Task: estimate the PET-OMat-S+D3(BJ) (machine-learned potential) result for substitutional Pb on the Ba site (Pb_{Ba}) (site 1 of 2) in Ba3HfTi2O9 (space group Pmm2) (1 out of 6).
Answer: ΔE_sub 4.05 eV

Task: estimate the DFT-PBEsol result for a Hf substitutional (Hf_{Ti}) in fcc titanium (1 out of 27).
Answer: ΔE_sub 0.21 eV

Task: estimate the PET-OMat-S+D3(BJ) (machine-learned potential) result for substitutional Br on the Cl site (Br_{Cl}) in orthorhombic calcium dichloride (space group Pnnm) (1 out of 16).
Answer: ΔE_sub 0.60 eV

Q: What does WC give for substitutional O on the N site (O_{N}) (next to 3 Ge and 1 Zr) in Zr3Ge3N8 (space group R-3m) (1 out of 16) (remark: doubtful: it includes the strain energy of another functional's geometry)?
A: The ΔE_sub is -2.19 eV.

Q: What does SevenNet-l3i5+D3(BJ) (machine-learned potential) give for substitutional Bi on the S site (Bi_{S}) (site 1 of 3) in ordered SnS0.75Se1.25 (space group Pm) (1 out of 6)?
A: The ΔE_sub is 1.10 eV.

Q: What does DFT-PBEsol give for substitutional Au on the Cu site (Au_{Cu}) in CoCuAl3 (space group P3m1) (1 out of 6)?
A: The ΔE_sub is -0.29 eV.

Task: estimate the DFT-PBE result for substitutional Mg on the Cu site (Mg_{Cu}) in chalcopyrite CGSe (doped at 1 in 8, biaxially strained by -1.6% in the (001) plane) (remark: doubtful: it includes the strain energy of another functional's geometry).
Answer: ΔE_sub -0.58 eV

Task: estimate the PET-OMAD-S (machine-learned potential) result for Ge substituting for Si (next to 2 Mo, 5 Si and 3 W) in WMoSi4 (space group P21/m) (1 in 16).
Answer: ΔE_sub 0.68 eV

Q: What does DFT-PBEsol give for substitutional Cu on the Pd site (Cu_{Pd}) in pyrite palladium diselenide (1 out of 8)?
A: The ΔE_sub is 0.50 eV.

Task: estimate the SevenNet-0 (machine-learned potential) result for substitutional Fe on the Al site (Fe_{Al}) in Co3RhAl4 (space group Im-3m) (1 out of 16).
Answer: ΔE_sub 1.20 eV

Task: estimate the MACE-MPA-0+D3(BJ) (machine-learned potential) result for substitutional Sn on the Ga site (Sn_{Ga}) in Sc2InGaO6 (space group R3) (1 out of 4).
Answer: ΔE_sub 0.49 eV

Q: What does SevenNet-0 (machine-learned potential) give for substitutional As on the Te site (As_{Te}) (site 2 of 3) in VMoSTe3 (space group P3m1) (1 out of 12) (remark: doubtful: it includes the strain energy of another functional's geometry)?
A: The ΔE_sub is 0.09 eV.

Q: What does MS2 give for substitutional Ir on the Ru site (Ir_{Ru}) (next to 1 Ge, 6 Ru and 6 Si) in ordered RuGe0.25Si0.75 (space group R3) (1 out of 16) (remark: doubtful: it includes the strain energy of another functional's geometry)?
A: The ΔE_sub is 0.35 eV.

Task: estimate the DFT (r2SCAN) result for substitutional Be on the Li site (Be_{Li}) in LiCr3O8 (space group Pnnm) (1 out of 4) (remark: not the ground state; doubtful).
Answer: ΔE_sub 0.22 eV

Q: What does revTPSS give for substitutional Zr on the Sn site (Zr_{Sn}) in SnOS (space group P213) (1 out of 8) (remark: doubtful: it includes the strain energy of another functional's geometry)?
A: The ΔE_sub is -4.72 eV.

Q: What does DFT (LDA) give for substitutional Sb on the Pb site (Sb_{Pb}) (site 2 of 2) in Pb4CdSnTe6 (space group P-3m1) (1 out of 12) (remark: doubtful: it includes the strain energy of another functional's geometry)?
A: The ΔE_sub is 1.14 eV.

Q: What does DFT-PBEsol give for substitutional Ru on the Fe site (Ru_{Fe}) in B2 TiFe (1 out of 16)?
A: The ΔE_sub is -0.41 eV.

Q: What does DFT (r2SCAN) give for substitutional W on the Mo site (W_{Mo}) in molybdenum mononitride (MoN) (space group Amm2) (doped at 1 in 16, biaxially strained by -3% in the (10-10) plane)?
A: The ΔE_sub is 0.44 eV.

Q: What does DFT (r2SCAN) give for F substituting for O in rutile GeO2 (space group P42/mnm) (1 in 16)?
A: The ΔE_sub is 1.42 eV.

Q: What does PET-OMat-S (machine-learned potential) give for substitutional Al on the Zn site (Al_{Zn}) (next to 1 S and 3 Se) in ordered ZnS0.5Se0.5 (space group P3m1) (1 out of 18)?
A: The ΔE_sub is 0.12 eV.

Q: What does DFT-PBE give for substitutional Nb on the Zr site (Nb_{Zr}) in ZrSeF2 (space group P4/mmm) (1 out of 8)?
A: The ΔE_sub is 3.04 eV.

Task: estimate the LAK result for Si substituting for N in InN (space group F-43m) (1 in 16) (remark: doubtful: it includes the strain energy of another functional's geometry).
Answer: ΔE_sub 3.58 eV

Task: estimate the DFT (r2SCAN) result for substitutional Bi on the Ti site (Bi_{Ti}) (site 2 of 2) in ordered Hf0.25Ti0.75O2 (space group Immm) (1 out of 9) (remark: doubtful: it includes the strain energy of another functional's geometry).
Answer: ΔE_sub 7.68 eV

Q: What does AM05 give for substitutional Zn on the Ga site (Zn_{Ga}) (site 1 of 3) in ordered Ga1.5Al0.5O3 (space group R3) (1 out of 12) (remark: doubtful: it includes the strain energy of another functional's geometry)?
A: The ΔE_sub is 2.72 eV.

Q: What does PET-OMat-S (machine-learned potential) give for substitutional Nb on the Hf site (Nb_{Hf}) in B1 hafnium(III) nitride (1 out of 27)?
A: The ΔE_sub is 1.35 eV.

Q: What does DFT (LDA) give for substitutional Si on the Al site (Si_{Al}) (site 1 of 3) in ordered In0.5Al1.5O3 (space group R3) (1 out of 12) (remark: doubtful: it includes the strain energy of another functional's geometry)?
A: The ΔE_sub is 3.14 eV.

Q: What does DFT-PBEsol give for Se substituting for P in B2PN (space group P-4m2) (1 in 8) (remark: doubtful: it includes the strain energy of another functional's geometry)?
A: The ΔE_sub is 2.55 eV.

Task: estimate the DFT (LDA) result for Bi substituting for Mo in TiMoSe4 (space group P-6m2) (1 in 4) (remark: doubtful: it includes the strain energy of another functional's geometry).
Answer: ΔE_sub 4.41 eV

Task: estimate the DFT-PBE result for substitutional Al on the Sc site (Al_{Sc}) in ordered Sc0.5In0.5N (space group R-3m) (1 out of 7).
Answer: ΔE_sub 2.10 eV

Task: estimate the DFT-PBE result for substitutional Si on the N site (Si_{N}) (site 3 of 3) in Sc5InN6 (space group P-3m1) (1 out of 18) (remark: doubtful: it includes the strain energy of another functional's geometry).
Answer: ΔE_sub 6.66 eV

Q: What does DFT-PBEsol give for substitutional F on the O site (F_{O}) (4-fold site) in Na4SeSO8 (space group F222) (1 out of 16)?
A: The ΔE_sub is -0.33 eV.

Q: What does DFT-PBEsol give for substitutional vanadium on the Ti site in TiNiSi2 (space group P4/mmm) (1 out of 8)?
A: The ΔE_sub is 0.67 eV.